Calculated properties

1. Li2PdBr4 (Cmce): r2SCAN+rVV10 crystallographic density D<sub>x</sub> 4.55 g cm⁻³, formation energy with respect to competing phases 9 meV/atom, atomization energy per atom 3.10 eV per atom
2. Cs<sub>2</sub>GeSe<sub>4</sub> (C2/m): r2SCAN+rVV10 net magnetization 0.00 μB/atom
3. Na2ZnGeS4 (I-4): r2SCAN meta-GGA V/N 22.7 Å³ per atom
4. Ba4Fe4O11 (Amm2): HSE06 hybrid DFT calculated electronic band gap 1.60 eV
5. Ho<sub>2</sub>Co<sub>2</sub>SnC (Immm): r2SCAN meta-GGA crystallographic density D<sub>x</sub> 9.02 g cm⁻³, formation energy with respect to competing phases 115 meV/atom, density of states at the Fermi level 0.57 per eV per atom
6. BaCdSiSe<sub>4</sub> (Ama2): HSE06 hybrid DFT calculated electronic band gap 3.13 eV
7. Sc8N5 (R-3m), (0001) surface: r2SCAN meta-GGA E<sub>surf</sub> 1.48 J m-2
8. ordered In<sub>1.875</sub>Ga<sub>0.125</sub>TeSe<sub>2</sub> (Cm): HSEsol net magnetization 0.00 μB/atom